Ta10BaC9 (space group P4/mmm, No. 123)
functional: DFT (r2SCAN)
energy of formation: -0.53 eV/atom

GaBiO3 (space group R3c, No. 161)
functional: r2SCANh
energy of formation: -1.64 eV/atom

HgMgSrAs2 (space group P3m1, No. 156)
functional: DFT (r2SCAN)
energy of formation: -0.86 eV/atom

Zr23Al8 (space group P4/mmm), no spin
functional: DFT (r2SCAN)
energy of formation: -0.25 eV/atom

Y2Ba3O5Cl2 (space group I4/mmm, No. 139)
functional: DFT (r2SCAN)
energy of formation: -3.32 eV/atom

GaRh2Mg (space group Fm-3m, No. 225)
functional: DFT (r2SCAN)
energy of formation: -0.73 eV/atom

NiZnBa2O5 (space group Amm2, No. 38)
functional: DFT (r2SCAN)
energy of formation: -2.02 eV/atom

Zn2LiBO4 (space group I-4, No. 82)
functional: DFT (r2SCAN)
energy of formation: -2.05 eV/atom

YGe2 (space group Cmcm)
functional: DFT (r2SCAN)
energy of formation: -0.66 eV/atom

GeOsSe (space group Pmn2_1, No. 31)
functional: DFT (r2SCAN)
energy of formation: -0.17 eV/atom

Co2MnNbSb2 (space group I-42d, No. 122)
functional: DFT (r2SCAN)
energy of formation: -0.30 eV/atom

CsBe2ScAl6V2O18 (space group R-3m)
functional: DFT (r2SCAN)
energy of formation: -3.08 eV/atom